Calculated properties

monoclinic HfO₂ with a fluorinated (001) face carrying bridging fluorine at an areal density of 7.6 nm⁻², C atom (bonded to 2 H, O and C) of intact adsorbed EtOH, coverage 0.95 per nm² / PBEsol ΔSCF on r²SCAN+rVV10 geometries (remark: not checked against measurements; one of several forms of this termination; the surface is metastable, as it has a lower form) / core-level C 1s binding-energy shift (relative to C bonded to 2 H, O and C in gaseous EtOH) -0.05 eV
a rearranged form of amorphous Si3N4 with NH2 and NH, after adsorbing 5.2 HF per nm², 1.16 nm² cell / r²SCAN+rVV10 (remark: a rebuilt layer, which a real surface needn't reach; from a provisional projection; one patch of a glass that a learned potential made; the starting surface has a lower form) / mean ICOHP of the intact back bonds to Si before the modification (lifted surface N bonded to 1 H of the added atoms) -7.25 eV / mean ICOHP of the intact back bonds to Si after the modification (lifted surface N bonded to 1 H of the added atoms) -8.68 eV
Si (silicon), aluminum–platinum defect pair (Al_Si–Pt_Si), in its lowest form at each charge / hybrid DFT (HSE06) / lowest principal value of the elastic dipole (positive if it expands the crystal) (charge 0) -2.1 eV / middle principal value of the elastic dipole (positive if it expands the crystal) (charge 0) -0.1 eV / highest principal value of the elastic dipole (positive if it expands the crystal) (charge 0) 8.3 eV
a-In-Zn-O (cation ratio In:Zn = 5:1), In atom (neighbours O at 2.02, 2.19, 2.28, 2.30 and 2.64 Å; H at 1.83 Å; nearest metal In at 3.17 Å; 1.83 Å from the defect) at interstitial H (charge -1; as H on metal; nearest metals In at 1.8 Å, In at 2.3 Å, In at 2.4 Å, In at 3.6 Å and In at 3.7 Å) / DFT (r2SCAN) (remark: not checked against measurements; a learned potential made the glass; usually not the lowest form at this charge; includes a lasting rearrangement of the glass; without the cell's charged background, about 0.2 eV higher per unit of positive charge; with the core hole its sign may differ) / initial-state In 1s binding-energy shift (relative to its element's mean in the defect-free film) 0.49 eV / initial-state In 1s binding-energy shift (relative to the same atom without the defect) 0.46 eV
SiC [P63mc], recoiling Si atom, 4H polytype, on one of the polytype's inequivalent sites, bonded to 4 C, 192-atom cell at 0 K, kicked along [1 -0.61 -0.39 0.7], 33° from pointing at a bonded neighbour, on a line that passes 0.7 Å from the Si atom 3.0 Å ahead, one trajectory after a recoil of 81 eV / RPBE on r²SCAN geometries (remark: not checked against measurements) / energy stored in the relaxed damage 5.99 eV
an N vacancy with added OH near the interface of Si3N4 on the polar faces of GaN, 1.2 Å into the amorphous Si3N4 from interface 1, the Ga face, (0001), of GaN against Si3N4 / HISS (remark: one site in one model; the passivant doesn't stay bonded at the defect; not checked against measurements) / binding energy (positive if bound) relative to a free OH radical (charge +2 before and after) 8.04 eV / binding energy (positive if bound) relative to a free OH radical (charge +1 before and after) 5.79 eV / binding energy (positive if bound) relative to a free OH radical (charge 0 before and after) 6.53 eV / binding energy (positive if bound) relative to a free OH radical (Fermi level at the VBM of GaN) 6.44 eV / binding energy (positive if bound) relative to a free OH radical (Fermi level at mid-gap of GaN) 6.93 eV / binding energy (positive if bound) relative to a free OH radical (Fermi level at the CBM of GaN) 5.83 eV
MoP [P-6m2], In on P's site / PBEsol on r²SCAN geometries (remark: not checked against measurements) / solution energy (against bulk In and bulk P) 3.61 eV
transition state of the gas-phase addition Mo((CH3)3CN)2(N(CH3)2)2 + SiH4 → MoH(SiH3NC(CH3)3)((CH3)3CN)(N(CH3)2)2, singlet path / ωB97X-D3(BJ) / Si-H distance (breaking bond) 1.60 Å / Si-H Mayer bond order (breaking bond) 0.59 / Mo-H distance (forming bond) 1.98 Å / Mo-H Mayer bond order (forming bond) 0.28 / Si-N distance (forming bond) 1.93 Å / Si-N Mayer bond order (forming bond) 0.63
amorphous phase of Y₂Si₂O₇, reaction Si-O + HF → Si-F + H-O of one molecule with one Si-O bond, at the bond with the lowest transition state found / rev-vdW-DF2 on r²SCAN+rVV10 geometries (remark: barely checked against measurements; a learned potential made the glass; probably about 0.2 eV too low, to judge by coupled cluster on molecules; the search is unsure in glasses with a metal; the molecule may have easier ways to react; the attacked bond doesn't fully break; includes the molecule's move from another atom, where it may react more easily) / activation barrier (from the molecule's lowest state beside the bond) 0.26 eV
freestanding rutile-type GeO₂ (P42/mnm) nanosheet with (101) faces and a thickness of 6 cation layers, 2×1 cell, with 2 HF taken up on each face per 46 Å² cell / r²SCAN+rVV10 (remark: the same calculation in HSE06 missed its lab check; sensitive to the arrangement of H; the k-mesh can miss a band edge) / ionisation energy (from the bulk band edge, mean of both faces) 8.14 eV
monoclinic gallium oxide, beryllium–vacancy defect pair (Be_Ga–V_O), charge 0, spin 1/2, on the Ga site with 4 O at a mean 1.84 Å and the O site with 3 Ga at a mean 1.91 Å, about Cs symmetry / DD-PBE0 on HSE06 geometries (remark: this charge is never the stable one) / net spin on all the Be atoms 0.04 electrons / net spin on all the Ga atoms 0.56 electrons / net spin on all the O atoms 0.40 electrons
α-quartz SiO2 [P3221], Zr on Si's site next to Zr on Si's site, charge +1, spin 1/2, about C1 symmetry, nucleus: Zr with 6 O at 1.90 to 2.83 Å, part of the defect, 2.17 Å from the atom with the most spin / DD-PBE0 on HSE06 geometries (remark: the isotropic part lacks core polarization) / axial ⁹¹Zr hyperfine coupling b (A∥ = a + 2b) -0.26 MHz
polar orthorhombic (Pca21) HfO2 with La on 6.25% of the cation sites and Nb on 6.25% of the cation sites, (001) film at -2% biaxial strain, one quasi-random Hf28La2Nb2O64 cell, lowest unconstrained path found for polarization reversal in 32 formula units / DFT (PBEsol) (remark: not checked against measurements) / switching barrier 29.1 meV per formula unit
clean monoclinic ZrO₂(001) surface, etch step CF4(g) → CF3 (on 1 O and 1 Zr) + F (on 2 Zr) (CF4 breaking its C-F bond), 1.07 nm² cell / r²SCAN+rVV10 (remark: the surface is metastable, as it has a lower form; charges from the smooth valence density) / total Bader charge of the atoms that came from the gas (at the transition state) -0.18 e / total Bader charge of the atoms that came from the gas (with the products adsorbed) -0.25 e
bare GaAs(110) surface, surface As atom (bonded to 3 Ga, and to Si of the adsorbate; 0.4 Å below the adsorbate-free surface's top heavy atom) beside reacted Si2Cl6 (split into Cl5Si2 (on As) and Cl (on Ga)), coverage 0.74 per nm² / r²SCAN ΔSCF on r²SCAN+rVV10 geometries (remark: its lab check passed, but had no case like this; other products may be lower) / core-level As 3d5/2 binding-energy shift (relative to the substrate's own line) 0.50 eV / initial-state part of the As 3d5/2 shift (relative to the substrate's own line) 0.26 eV / final-state (screening) part of the As 3d5/2 shift (relative to the substrate's own line) 0.24 eV
aqueous cleavage of the Si-C bond of Si(OH)2-CH2 in the ring Si(OH)2CH2(SiH2CH2) (a cluster model of SiC or SiCO) by HF2⁻, 3 further explicit waters, etchant at 1 mol/L, associative path / ωB97M-V/SMD//B3LYP-D4 (remark: this method missed its lab check) / gas-phase electronic part of the Gibbs energy barrier at 25 °C -78.5 kJ/mol / continuum solvation part of the Gibbs energy barrier at 25 °C 84.0 kJ/mol / zero-point part of the Gibbs energy barrier at 25 °C 13.7 kJ/mol / thermal enthalpy part of the Gibbs energy barrier at 25 °C -2.3 kJ/mol / entropic (-TΔS) part of the Gibbs energy barrier at 25 °C 59.0 kJ/mol
Cu (copper) [Fm3̄m, cubic], (100) cleavage through a layer of substitutional P on Cu sites, 3.92 P per nm² or 1 per 4 primitive cells of the plane, neutral cell, cut between atomic planes 1.79 Å apart, with P on the relaxed surface after cleaving / DFT (r2SCAN) / work function (of the face with P) 4.39 eV
bare TiN(100), ordered monolayer of the carboxylic acid C13H23F3O2 (R-COOH → RCOO* + ½ H2, R = 12,12,12-trifluorododecyl) / BEEF-vdW on rev-vdW-DF2 geometries (remark: not checked against measurements; a small difference, which magnifies errors) / reaction energy per added molecule (on going from 3.20 to 3.74 per nm², negative if favourable) -2.8 eV / reaction energy per added molecule (on going from 3.74 to 4.48 per nm², negative if favourable) -3.1 eV
ordered Mg₀.₅Zn₀.₅Se [P4̄m2, tetragonal], nickel-on-zinc substitution, an ordered alloy / hybrid DFT (HSE06) (remark: this method missed its lab check) / highest stable charge 0.00 e / lowest stable charge -1 e
additional F atom in a-WSi₂, mean over cells / r²SCAN on a learned potential's geometries (remark: a learned potential made the glass; too high, as those sites weren't relaxed in DFT) / median energy of its other sites above the most stable 2.40 eV
amorphous In2O3, In atom (bonded to 6 O; 2.85 Å from the defect) at interstitial H (charge -1; as a hydroxyl; nearest metals In at 2.5 Å, In at 2.7 Å, In at 2.8 Å, In at 2.9 Å and In at 2.9 Å) / DFT (r2SCAN) (remark: not checked against measurements; a learned potential made the glass; it may ionize in a larger cell; metals trap two of the electrons, and in HSE06 such forms are almost never as stable as charge +1; includes a lasting rearrangement of the glass; without the cell's charged background, about 0.2 eV higher per unit of positive charge; with the core hole its sign may differ) / initial-state In 1s binding-energy shift (relative to its element's mean in the defect-free film) 0.06 eV / initial-state In 1s binding-energy shift (relative to the same atom without the defect) -0.01 eV
parallel bilayer of WSi2N4 in AbBcBbA AbBcBbA stacking, under a vertical pressure of 2 GPa, sites lettered from the bottom, anions in capitals / HSE06-D3(BJ) on r²SCAN+rVV10 geometries (remark: not checked against measurements; sensitive to the layer spacing, which this method didn't relax) / energy (enthalpy) relative to AbBcBbA BcCaCcB stacking 132.61 meV per unit cell
reaction CH₃NH₂* → CH₃NH* + H* on Al-terminated D023-ZrAl₃(110) / harmonic transition-state theory on r²SCAN+rVV10//rev-vdW-DF2 (remark: the same calculation in rev-vdW-DF2 missed its lab check on barriers; a stray imaginary mode, so a lower structure may lie near) / log10 of the forward rate constant in s⁻¹ (200 °C) 2.9 / log10 of the forward rate constant in s⁻¹ (300 °C) 4.8 / log10 of the forward rate constant in s⁻¹ (400 °C) 6.2 / log10 of the backward rate constant in s⁻¹ (300 °C, per site at unit coverages) -3.1 / log10 of the reaction probability per collision from the gas (300 °C) -1.4
the reaction Cu(Me-amd)* + H* → Cu* + HMe-amd* on Al-terminated θ-CuAl2(001) precovered with 16.4 H per nm², 1.46 nm² cell, HMe-amd: N,N'-dimethylacetamidine, Me-amd: N,N'-dimethylacetamidinate / harmonic transition-state theory on RPBE//rev-vdW-DF2 (remark: the surface itself rearranges; the layer rearranges into a higher form than its reference, and a lower one may exist; an adsorbed state may be short-lived; it may split as it lands; the barrier may be too high, as the path starts above the reactants' lowest state; the search may have missed a lower arrangement of the layer; may include a further rebuilding of the surface; a lower path, on which other bonds change too, may exist; the barrier may be too low, as DFT didn't follow the whole path; DFT didn't follow the whole path; may be too fast, as any rise to the separated fragments isn't counted) / log10 of the forward rate constant in s⁻¹ (200 °C, per site at unit coverages) -12.5 / log10 of the forward rate constant in s⁻¹ (300 °C, per site at unit coverages) -8.0 / log10 of the forward rate constant in s⁻¹ (400 °C, per site at unit coverages) -4.8